Simulation summary

At the ωB97X-D3(BJ) level, the reactant complex of the gas-phase ligand exchange Rh(hfac)(CO)2 + AlCl3 → RhCl(CO)2 + Al(hfac)Cl2 (singlet; hfac: hexafluoroacetylacetonate) shows an Al-O bond distance (bond that forms during the reaction) of 1.89 angstrom and a Mayer bond order of the new Al–O bond made by the reaction of 0.53.